Simulation summary

DFT-PBEsol run on In₃ScS₆ (R3, No. 146) finished: volume per atom = 21.7 Å3/atom
AM05 run on CrNiCo4Al2 (R-3m) finished: magnetic moment = 0.66 μ_B/atom